Calculated properties

Formula; Space group; Functional; Result; expt.
TiGeSi2N4O2; P1; GGA-PBEsol; "density 3.310 g/cm³; mean distance to the nearest neighbour 1.717 Å; lattice constant a 5.079 Å; lattice constant b 5.427 Å; lattice constant c 5.433 Å; mean distance from Ge to its 4 nearest neighbours 1.814 Å"; -
In4Ga2Al2SbAs7; Amm2; GGA-PBEsol; "density 5.167 g/cm³; mean distance to the nearest neighbour 2.524 Å; lattice constant a 8.379 Å; lattice constant b 8.390 Å; lattice constant c 11.87 Å; mean distance from Sb to its 4 nearest neighbours 2.684 Å"; -
tetragonal sodium tetrahydroborate; P4₂/nmc, tetragonal; GGA-PBEsol; "density 1.182 g/cm³; mean distance to the nearest neighbour 1.430 Å; shortest distance between two atoms 1.231 Å"; NaBH4 (Fm-3m): density 1.1 g/cm³
Cd4HgTe3Se2; Imm2; r²SCAN; "density 6.048 g/cm³; mean distance to the nearest neighbour 2.718 Å; lattice constant a 4.534 Å; lattice constant b 22.62 Å; lattice constant c 6.376 Å; mean distance from Te to its 4 nearest neighbours 2.828 Å"; -
Pd₂Pt₂Cd₈MgZn₃; Fmm2, orthorhombic; GGA-PBE; "density 9.869 g/cm³; mean distance to the nearest neighbour 2.823 Å; lattice constant a 6.127 Å; lattice constant b 9.244 Å; lattice constant c 20.47 Å; mean distance from Zn to its 12 nearest neighbours 2.936 Å"; -
In₆Al₄As₈SbP; P1, triclinic; GGA-PBEsol; "density 4.900 g/cm³; mean distance to the nearest neighbour 2.521 Å; lattice constant a 7.275 Å; lattice constant b 8.417 Å; lattice constant c 9.392 Å; mean distance from Sb to its 4 nearest neighbours 2.680 Å"; -
Ti₃InO₆; R3, rhombohedral; GGA-PBE; "density 5.184 g/cm³; mean distance to the nearest neighbour 2.020 Å; lattice constant a 5.252 Å; lattice constant c 14.26 Å; mean distance from Ti to its 6 nearest neighbours 2.071 Å; mean distance from In to its 6 nearest neighbours 2.239 Å"; -
Al₃P₂As; Cm, monoclinic; GGA-PBE; "density 2.768 g/cm³; mean distance to the nearest neighbour 2.401 Å; lattice constant a 20.51 Å; lattice constant b 3.951 Å; lattice constant c 6.839 Å; β of the conventional cell 109.4 °"; -